Simulation summary

Formula	Space group	System	Theory	Remark	Result
tetragonal YC2	I4/mmm	-2% uniaxial strain along [110]	HSE06	-	lowest optical phonon at the zone centre (negative if imaginary) 320.2 cm⁻¹
Ru2Ni4Al3Ge3	I4/mmm	-	LDA	doubtful: it includes the strain energy of another functional's geometry	energy of mixing from RuNi2Al3 and RuNi2Ge3 in the P4/mmm structure -25.75 meV/atom